Crystal; Space group; Case; Functional; Result
ordered Hf0.5Ti0.5Mn2; F-43m; substitutional vanadium impurity at the Ti site, 1 out of 4; PBEsol; substitution energy 0.72 eV
Ta4CuGa; I422; neutral Ta monovacancy, supercell of 24 atoms; r2SCAN+SOC; density of states within about 0.4 eV of the Fermi level 0.744 states/eV per atom
Co2NiAg(100) surface; I4/mmm; 5.4-Å-thick slab; PBEsol+DMFT; calculated band gap 0.00 eV
Rb2NiBr4Cl2(101) surface; I4/mmm; 17.3-Å-thick slab; PBEsol; density of states within about 0.2 eV of the Fermi level 0.201 states/eV per atom